Within DFT-r2SCAN, NaTlPb2F6 [P3m1] is found to have a heat of formation of -2.4 eV per atom.

Si2O3(CO3) [C2] was studied in r²SCAN0, where its calculated bandgap energy equals 8.2 eV.

Within vdW-DF3-opt2, Bi2Br3CuO2 [P4/nmm] is found to have a heat of formation of -1.0 eV per atom.

Ni3O6Pb [R3] was studied in r²SCAN+U, where its maximum magnetic moment on an individual atom equals 1.69 μ_B, its magnetization equals 0.00 T and its lowest energy among non-FM spin configurations, referenced to FM equals -2 meV per magnetic atom.